Calculated properties

Task: estimate the r2SCAN result for an O atom (bonded to 1 In and 2 Ga; 3.95 Å from the defect) at interstitial H (charge -1; as a hydroxyl; nearest metals Ga at 2.4 Å, Zn at 2.5 Å, Zn at 2.5 Å, Zn at 2.9 Å and Ga at 3.1 Å) in amorphous InGaZnO4 with a low mass density of 5.53 g cm⁻³ (remark: not checked against measurements; a learned potential made the glass; it may ionize in a larger cell; metals trap two of the electrons, and in HSE06 such forms are almost never as stable as charge +1; includes a lasting rearrangement of the glass; without the cell's charged background, about 0.2 eV higher per unit of positive charge; with the core hole its sign may differ).
Answer: ΔE_B(O 1s, initial state) with respect to the pristine-film O average 0.26 eV and initial-state O 1s core-level binding energy shift relative to the same atom in the defect-free structure 0.14 eV

Q: What does harmonic transition-state theory on optB88-vdW//rev-vdW-DF2 give for CH3C(O)CHCHCHC* → CH2C(O)CHCHCHC* + H* on Rh(211) (remark: the same calculation in rev-vdW-DF2 missed its lab check on barriers)?
A: The base-10 logarithm of the forward reaction rate constant in s⁻¹ at 200 °C is 5.2, the base-10 logarithm of the forward reaction rate constant in s⁻¹ at 300 °C is 6.6, the base-10 logarithm of the forward reaction rate constant in s⁻¹ at 400 °C is 7.5 and the log10 of the backward rate constant in site⁻¹ s⁻¹ at 300 °C and unit coverages is 7.1.